DFT results

At the r2SCAN+rVV10 level, the reaction O-Nb(OEt)4* + H2O → O-Nb(OH)(OEt)3* + EtOH (co-reactant's ligand exchange; following O-H* + Nb(OEt)5 → O-Nb(OEt)4* + EtOH; the grafted Nb is bonded to one O and one OH of the surface) on α-cristobalite SiO₂(101) surface with 4.9 single silanol groups/nm² (A_cell = 1.63 nm²) shows a lower bound on the imaginary barrier frequency ω‡ of 318 cm⁻¹. At the r2SCAN+rVV10 level, the etch step (*Ge)2(*GeH)Ge• + CCl4(g) → (*Ge)2(*GeH)GeCl + CCl3(g) (the dangling bond taking Cl from CCl4) on Ge(100)-(2×1):H with one H per dimer atom (A_cell = 1.28 nm²) (remark: so low a frequency is only rough) shows a TS imag. freq. (lower limit) of 67 cm⁻¹. At the r2SCAN+rVV10 level, the reaction CH2* → CH* + H* (decomposition of an adsorbed fragment; the group's H moves to a surface Si atom that is two bonds from its site) bridging the two atoms of one dimer (Si and Si) on otherwise clean Si0.5Ge0.5(001)-2×1, strained to the lattice of Si (−2.0%) (2.36 nm² cell) (remark: one random arrangement of the alloy) shows a lower-bound estimate of the transition structure's imaginary frequency of 905 cm⁻¹. According to r2SCAN+rVV10, the reaction PH3(g) + Cl* → PH2* + HCl(g) (exchange with a surface group; the molecule's H atom bonds to the surface group's Cl atom, and the rest of the molecule stays on the surface) at a surface Ga atom on (110) surface of GaP, otherwise clean (with H bonded to a neighboring P, cell area 1.25 nm²) (remark: the saddle may be that of another motion; so low a frequency is only rough) has a lower bound on the imaginary barrier frequency ω‡ of 41 cm⁻¹. According to r2SCAN+rVV10, the reaction O-H* + Zr(OtBu)4 → O-Zr(OtBu)3* + tBuOH (first ligand exchange) on (1̄11) surface of monoclinic ZrO₂, hydroxylated with 4.5 bridging OH per nm² (A_cell = 1.33 nm²) (remark: so low a frequency is only rough) has a lower bound on the imaginary barrier frequency ω‡ of 154 cm⁻¹. At the r2SCAN+rVV10 level, the etch step CF3I(g) → CF2 (on 1 Al) + F (on 1 Al) + I (on 1 Al), where the CF2 is held only through its F, with no bond from its C to the surface (CF3I breaking its C-I bond) on clean AlN(101̄0) surface (A_cell = 0.93 nm²) (remark: so low a frequency is only rough) shows a TS imag. freq. (lower limit) of 159 cm⁻¹.